First-principles data

1. polar Pca2₁ phase of ZrO2 with 3.12 cat.% Mg and 6.25 cat.% Nb, stress-free, one quasi-random Zr29Nb2MgO64 cell: DFT (PBEsol) (remark: not checked against measurements) B_H 199 GPa, polycrystalline shear modulus in the Hill approximation 100 GPa
2. Hf0.5Zr0.5O2:Sn (Pca2₁, Sn on 12.5% of cation sites), stress-free, one quasi-random Hf14Zr14Sn4O64 cell: r2SCAN+rVV10 (remark: not checked against measurements) B_H 182 GPa, polycrystalline shear modulus in the Hill approximation 108 GPa
3. orthorhombic Pca2_1 Hf0.5Zr0.5O2:Al (6.25% of cation sites) with compensating vacancies on 1.56% and additional uncompensated vacancies on 1.56% of the O sites, stress-free, one quasi-random Hf15Zr15Al2O62 cell: DFT-LDA (remark: not checked against measurements) B_H 220 GPa, polycrystalline shear modulus in the Hill approximation 99 GPa
4. polar orthorhombic (Pca21) Hf0.75Zr0.25O2 with Sc on 6.25% of the cation sites and compensating vacancies on 1.56% of the O sites, stress-free, one quasi-random Hf23Zr7Sc2O63 cell: DFT-LDA (remark: not checked against measurements) B_H 231 GPa, polycrystalline shear modulus in the Hill approximation 111 GPa